FeCu8 (I4/mmm), (100) surface, 7.6 Å film / HSE12 (remark: not the ground state) / magnetic moment 0.42 μ_B/atom
(110)-oriented IrNi3 surface (P4/mmm), slab thickness = 5.5 Å / LDA / magnetic moment 0.40 μ_B/atom
Cr8Co (I4/mmm) / r2SCAN / magnetic moment 0.36 μ_B/atom
SmNi2Sb2 (P4/nmm) / PBEsol+U+SOC (remark: not the ground state) / magnetic moment 1.19 μ_B/atom
Ir4Rh5Ni (P4/mmm) / r2SCAN / magnetic moment 0.13 μ_B/atom
(010)-oriented CoCrP2 surface (P21/m), slab thickness = 7.7 Å / PBEsol / magnetic moment 0.23 μ_B/atom
(110)-oriented Hf5Mn4Ga surface (P4/mmm), slab thickness = 4.5 Å / HSE06 / magnetic moment 1.02 μ_B/atom
Sc2Co2Zn, (100) film, about 10 Å thick (on the ordered crystal's own axes), with Mn for the outermost Co / HSE06 / magnetic moment 0.65 μ_B/atom
NiRh7Pd2 (C2) / PBEsol / magnetic moment 0.05 μ_B/atom
(101)-oriented Co2Pt3Cu surface (P4/mmm), slab thickness = 5.2 Å / PBEsol+SOC / magnetic moment 0.83 μ_B/atom
V3PtS7Te (R3m) / r2SCAN / magnetic moment 0.27 μ_B/atom
Co2Al5 (R-3m) / PBEsol / magnetic moment 0.15 μ_B/atom
CoNi6Sb (P4/mmm) / PBEsol / magnetic moment 0.51 μ_B/atom
Ti4Ag3Au3 (Cmmm) / r2SCAN / magnetic moment 0.38 μ_B/atom
NaMn3O6 (C2/m), (100) surface, 9.4 Å film / SCAN+rVV10 / magnetic moment 0.90 μ_B/atom
FeCo4Ge, (100) surface slab, ~15 Å thick, indexed on the ordered crystal's axes, outermost Co replaced by Ni / HISS (remark: doubtful: the cells may be in different spin or electronic states, so their differences needn't come from the stated change) / magnetic moment 1.50 μ_B/atom
(10-10)-oriented RhCo3Pt2 surface (P-3m1), slab thickness = 4.6 Å / r2SCAN / magnetic moment 1.36 μ_B/atom
TbIr2Ge2 (P4/nmm) / TM / magnetic moment 1.21 μ_B/atom
(0001)-oriented VAu3 surface (P63/mmc), slab thickness = 9.2 Å / PBEsol (remark: not the ground state) / magnetic moment 0.73 μ_B/atom
BaOsF6 (R-3m) / PBEsol / magnetic moment 0.25 μ_B/atom
(10-11)-oriented CoCu surface (R-3m), slab thickness = 4.3 Å / HSE06 (remark: doubtful: the run may have ended in a false, metastable or unconverged electronic or spin state) / magnetic moment 0.99 μ_B/atom
(110)-oriented RuCo4Ni surface (Amm2), slab thickness = 6.4 Å / HSE06 / magnetic moment 1.79 μ_B/atom
CaMnOS (Cmc21) / r2SCAN (remark: not the ground state) / magnetic moment 1.25 μ_B/atom
MnPt2Al, (110) surface slab, t ≈ 12 Å, outermost Al atoms replaced with Zn / r2SCAN / magnetic moment 1.12 μ_B/atom